First-principles data

Calculations on a Ge dangling bond (backed by three O) with P in place of the Ge near the interface of nitrided GeO2 on Ge(001) (at a depth of 5.1 Å in amorphous GeO$_{2}$ from interface 1) with DFT-r2SCAN (remark: one site in one model; one charge is only metastable; the same calculation in HSE06 missed its lab check) yield a defect level (+1/0) above E$_{V}$ of germanium of -0.90 eV.